First-principles data

DD-PBE0 on HSE06 geometries predicts that the complex formed by a carbon-for-nitrogen substitution and a gallium-for-aluminum substitution in aluminum nitride (charge state +1, total spin 1, approximate point group C1) (remark: such values missed their lab check; not corrected for spin contamination; values under 150 MHz may be the supercell's) has a spin-spin dipolar zero-field splitting parameter D of 15086 MHz and a magnitude of the zero-field splitting parameter E (spin-spin contribution only) of 138 MHz.